Computed values

| crystal | case | method | remark | result |
|---|---|---|---|---|
| missing O atom near the interface of SiO2 with 4H-SiC(11-20) | 4.4 Å into the amorphous SiO2 from interface 1, at a site bonded to 2 Si, Fermi level at the VBM of 4H-SiC, against O2 molecules | HISS | one site in one model; not checked against measurements | ΔHf (q = 0) 4.93 eV |
| CCHCHCHCHC adsorbed on the Si-terminated TiSi(210) surface (b < c < a) | - | RPBE//rev-vdW-DF2 | the same calculation in rev-vdW-DF2 missed its lab check | formation energy w.r.t. CH4(g) + H2(g) 8.74 eV |